{"compound": "orthorhombic hafnium orthosilicate", "space_group": "#65", "system": "(010) biaxial strain, ε = +2.4%", "method": "HSE06", "calculated energy gap [eV]": 3.41, "expt.": "unstrained HfSiO4 (amorphous): band gap = 6.0 eV"}